Computed values

crystal  theory  remark  BDE at 0 K [eV]
gas-phase RuHF fragmenting into RuH and atomic fluorine  B2GP-PLYP-D3(BJ)//ωB97X-D3(BJ)  not checked against measurements; a ground state's spin is unsure  4.37
gas-phase AsOCl fragmenting into AsCl and atomic oxygen  PBE0-D3(BJ)//ωB97X-D3(BJ)  not checked against measurements  4.98